Within RPBE//r2SCAN+rVV10, the reaction Zr(CH3)2* + F* + Al(CH3)3(g) → Zr(CH3)3* + AlF(CH3)2(g) at a top Zr atom (originally bonded to 6 F) on beta-ZrF$_{4}$ ($\bar{1}$11) (periodic surface cell, 1.80 nm² in area) (remark: not checked against measurements) is found to have a reaction energy of the ligand's uptake of 0.81 eV.
The reaction Al(OCH3)2* + CH3OH(g) → Al(OCH3)3* + H* (on O) at a top Al atom (originally bonded to 3 O) on bare amorphous Al2O3 (1.11 nm² cell) was studied in r2SCAN+rVV10 (remark: not checked against measurements; one patch of a glass that a learned potential made), where its reaction energy of the ligand's uptake equals -0.93 eV.
The reaction In* + F* + HNMe2(g) → In(NMe2)* + HF(g) at a top In atom (originally bonded to 6 F) on InF3(01-12) (1.17 nm² cell) was studied in RPBE//r2SCAN+rVV10 (remark: not checked against measurements), where its reaction energy of the ligand's uptake equals 0.81 eV.
Within r2SCAN+rVV10, the reaction Ni* + Cl* + Hacac(g) → Ni(acac)* + HCl(g) at a top Ni atom (originally bonded to 5 Cl) on NiCl2(10-14) (1.44 nm² cell) (remark: not checked against measurements) is found to have a reaction energy of the ligand's uptake of 0.16 eV.
The reaction Y(hfac)2* + F* + Hhfac(g) → Y(hfac)3* + HF(g) at a top Y atom (originally bonded to 3 O and 3 F) on fluorinated (111) facet of bixbyite Y$_{2}$O$_{3}$ carrying 3.1 F per square nanometre (periodic surface cell, 1.94 nm² in area) was studied in ωB97M-V//r2SCAN+rVV10 (remark: not checked against measurements; a state may be metastable), where its reaction energy of the ligand's uptake equals 0.75 eV.
Within HSE06-D3(BJ)//r2SCAN+rVV10, the reaction MgCl2(NH3)* + NH3(g) → MgCl2(NH3)2* at a top Mg atom (originally bonded to 5 O) on clean (100) surface of MgO (periodic surface cell, 1.41 nm² in area) (remark: not checked against measurements; a state may be metastable) is found to have a reaction energy of the ligand's uptake of -0.51 eV.
The reaction Zn(CH3)* + F* + Al(CH3)3(g) → Zn(CH3)2* + AlF(CH3)2(g) at a top Zn atom (originally bonded to 4 F and 1 O) on fluorinated ZnO(10$\bar{1}$0) in the wurtzite structure, 11.9×10¹⁴ F/cm² (periodic surface cell, 1.34 nm² in area) was studied in ωB97M-V//r2SCAN+rVV10 (remark: not checked against measurements; a state may be metastable; the surface is metastable, as it has a lower form), where its reaction energy of the ligand's uptake equals -0.24 eV.
The reaction Al* + F* + Sn(acac)2(g) → Al(acac)* + SnF(acac)(g) at the added Al atom (originally bonded to 5 F) on α-AlF$_{3}$(01$\bar{1}$2) with an added AlF$_{3}$ monomer (periodic surface cell, 1.92 nm² in area) was studied in rev-vdW-DF2//r2SCAN+rVV10 (remark: not checked against measurements; a state may be metastable), where its reaction energy of the ligand's uptake equals -0.89 eV.